ZnLa3O in Imma, #74 by r2SCAN+rVV10 -> RMS atomic displacement (O, a axis, 298 K) 0.097 Å, √⟨u_b²⟩ of O at 298 K 0.105 Å, rms thermal displacement of O atoms parallel to c at 298 K 0.102 Å
MnSrSbO6 in P312, #149 by r2SCAN+U -> rms thermal displacement of Sr atoms parallel to c at 298 K 0.082 Å, rms thermal displacement of Sr atoms normal to the c axis at 298 K 0.107 Å, rms thermal displacement of Mn atoms parallel to c at 298 K 0.102 Å, rms thermal displacement of Mn atoms normal to the c axis at 298 K 0.079 Å, rms thermal displacement of Sb atoms parallel to c at 298 K 0.090 Å, rms thermal displacement of Sb atoms normal to the c axis at 298 K 0.078 Å